[DFT (r2SCAN)] Ta2SnO6 (C2/m): electron band mass = 0.97 m_e